Calculated properties

Q: What does r²SCAN+rVV10 give for TlYBr4 (No. 13)?
A: The density is 4.89 g/cm³, the energy above competing phases is 49 meV/atom and the cohesive energy is 3.82 eV/atom.

Task: estimate the PBE result for LaMgRh (No. 189).
Answer: density 6.43 g/cm³, energy above competing phases 9 meV/atom, cohesive energy 4.41 eV/atom and states at Fermi level 0.60 per eV per atom

Q: What does r²SCAN+U give for Na3Fe2(PO4)3 (C2/c)?
A: The density is 3.25 g/cm³ and the energy above competing phases is 0 meV/atom.

Task: estimate the PBE result for ThTi2O6 (No. 12).
Answer: density 5.96 g/cm³, energy above competing phases 0 meV/atom and cohesive energy 7.28 eV/atom
Measurements on it find a density of 6.13 g/cm³ (synthetic, calcined hydroxides, X-ray diffraction).

Task: estimate the r2SCAN result for Ta3Mn2SiC (No. 227).
Answer: density 12.34 g/cm³, energy above competing phases 32 meV/atom, cohesive energy 6.60 eV/atom and states at Fermi level 0.39 per eV per atom

Q: What does r²SCAN+rVV10 give for CsHSO4 (No. 4)?
A: The density is 3.48 g/cm³, the energy above competing phases is -16 meV/atom and the cohesive energy is 4.23 eV/atom.
In the lab, CsHSO4 (P21/c) shows a density of 3.352 g/cm³ (289 K).

Q: What does r2SCAN give for Cu2CoO3 (Pmmn)?
A: The density is 6.44 g/cm³, the energy above competing phases is 151 meV/atom and the cohesive energy is 4.35 eV/atom.

Task: estimate the r2SCAN result for Zr2NiAs (No. 11).
Answer: density 7.05 g/cm³, energy above competing phases 143 meV/atom, cohesive energy 5.52 eV/atom and states at Fermi level 0.66 per eV per atom

Q: What does r2SCAN give for YCo3C (No. 221)?
A: The density is 7.46 g/cm³, the energy above competing phases is 188 meV/atom, the cohesive energy is 5.22 eV/atom and the states at Fermi level is 0.40 per eV per atom.

Task: estimate the r2SCAN result for SmAuIn (No. 189).
Answer: density 10.80 g/cm³, energy above competing phases -63 meV/atom and states at Fermi level 0.42 per eV per atom

Task: estimate the r2SCAN result for K2VO(O2)2F (No. 62).
Answer: density 2.69 g/cm³, energy above competing phases 138 meV/atom and cohesive energy 4.32 eV/atom

Q: What does r2SCAN give for NaFePd2 (No. 225)?
A: The density is 8.01 g/cm³, the energy above competing phases is 185 meV/atom, the cohesive energy is 3.43 eV/atom and the states at Fermi level is 0.69 per eV per atom.

Q: What does r2SCAN give for SnReF8 (No. 65)?
A: The density is 5.94 g/cm³ and the cohesive energy is 4.16 eV/atom.

Q: What does r2SCAN give for CaCr3O4 (No. 223)?
A: The density is 4.79 g/cm³ and the cohesive energy is 5.27 eV/atom.

Task: estimate the r2SCAN result for PuOF (No. 129).
Answer: density 10.29 g/cm³ and cohesive energy 6.14 eV/atom
Experimentally, PuOF (tetragonal) has a density of 9.76 g/cm³ (293 K).

Task: estimate the r²SCAN+U result for LiFeI4 (P-42c).
Answer: density 3.86 g/cm³ and energy above competing phases 26 meV/atom